{"formula": "BaO6Ta2", "sg": "Pbam", "case": "(100) facet, outermost layer O, subsurface O and O, from the bulk band edges", "xc": "r²SCAN", "electron affinity χ [eV]": 2.92}
{"formula": "Ba2O16Zr7", "sg": "R-3", "case": "(0001) facet, outermost layer 3 O, subsurface 3 Zr, from the bulk band edges", "xc": "HSE06", "E_vac − E_VBM [eV]": 7.37}
{"formula": "Nb2PdRuSn2", "sg": "I-42d", "case": "(001) facet, outermost layer RuPd, subsurface Nb2Sn2", "xc": "r²SCAN", "work function [eV]": 3.86}
{"formula": "modderite (AsCo)", "case": "(011) facet, outermost layer As, subsurface Co", "xc": "r²SCAN", "sphere-integrated magnetic moment of the topmost cobalt atoms [Bohr magnetons]": 0.05}
{"formula": "EuP2Pd2", "sg": "I4/mmm", "case": "(001) facet, outermost layer a half-occupied layer of P, subsurface 2 Pd", "xc": "r²SCAN", "work function [eV]": 4.74}
{"formula": "Cu2S4SnZn", "sg": "I-42m", "case": "vacant Sn site", "xc": "r²SCAN with HSE06 band edges", "number of singly occupied orbitals in the -1 charge state": 1, "number of singly occupied orbitals in the -2 charge state": 0.00}
{"formula": "BaPdTe", "sg": "P63/mmc", "case": "(10-11) facet, outermost layer a half-occupied layer of Ba, subsurface Pd, from the bulk band edges", "xc": "HSE06", "E_vac − E_VBM [eV]": 2.42}
{"formula": "BaCaFe4O8", "sg": "P-31m", "case": "(10-10) facet, outermost layer BaCaO2, subsurface Fe2O3, from the bulk band edges", "xc": "r²SCAN+U", "E_vac − E_VBM [eV]": 5.14}
{"formula": "Ca5Ga6O14", "sg": "Cmc21", "case": "native O interstitial", "xc": "r²SCAN with HSE06 band edges", "ZPL position for electron capture by a center of charge -1 [eV]": 2.46, "E_rel (e⁻ capture at q = -1) [eV]": 1.77, "mean phonon energy of the q → q − 1 electron-capture transition with q = -1 [meV]": 55, "lower limit of the Huang-Rhys parameter for electron capture at q = -1": 32.4, "classical barrier for nonradiative electron capture in the -1 charge state [eV]": 0.07}
{"formula": "SrMgSi", "sg": "Pnma", "case": "P on Si's site", "xc": "r²SCAN with HSE06 band edges", "(+/0) donor level above the valence band [eV]": 0.35, "(+/0) donor level below the conduction band [eV]": 0.01}
{"formula": "O3W", "sg": "P212121", "case": "(100) facet, outermost layer W, subsurface O, from the bulk band edges", "experiment": "O3W (P21/c): electron affinity = 6.4 eV", "xc": "HSE06", "electron affinity χ [eV]": 6.34}
{"formula": "C4CaMg3O12", "sg": "R32", "case": "Cl-on-O substitution, 9e site at (0.86, 0, 0.5), most favorable growth conditions for the defect", "xc": "r²SCAN with HSE06 band edges", "formation energy for EF in the middle of the band gap [eV]": 3.53}